Calculated properties

gas-phase formation of TiH3F and AlH2F from TiH2F2 and AlH3 via ligand exchange
functional: ωB97X-D3(BJ)
r(Ti–F) of the reacting bond in the first reactant: 1.74 angstrom
Mayer bond order of the reacting Ti-F bond in the first reactant: 0.98
Hirshfeld charge of Ti in the first reactant: 0.68 e
length of the reacting Al–H bond in the second reactant: 1.59 angstrom
Mayer's bond order for the reacting aluminum-hydrogen bond in the second-listed reactant: 0.95
Al Hirshfeld charge (reactant 2): 0.49 e

TiF4 + CH3CH2OH → Ti(CH3CH2O)F3 + HF TS (protolysis, gas phase), singlet pathway
functional: ωB97X-D3(BJ)
d(Ti–F) of the breaking bond: 2.12 angstrom
Ti-F Mayer bond order (breaking bond): 0.43
d(H–O) of the breaking bond: 1.24 angstrom
H-O Mayer bond order (breaking bond): 0.40
forming Ti–O bond length: 1.92 angstrom
Mayer bond order of the incipient Ti···O bond: 0.71

gas-phase protolysis TiCpCl2F + HF → TiCpClF2 + HCl
functional: ωB97X-D3(BJ)
length of the new titanium–fluorine bond in the first reaction product: 1.77 angstrom
Mayer bond order (MBO) of the newly formed Ti–F bond in the first product: 0.97
Hirshfeld atomic charge of titanium in product 1: 0.51 e
H-Cl distance (new bond, second product): 1.28 angstrom
Mayer bond order (MBO) of the newly formed H–Cl bond in the second product: 0.99

precursor complex in the gas-phase ligand metathesis of PtF6 with TiCl4 giving PtClF5 and TiCl3F, multiplicity = 3
functional: ωB97X-D3(BJ)
Ti–F separation for the bond created by the reaction: 1.96 angstrom
Ti-F Mayer bond order (bond formed by the reaction): 0.48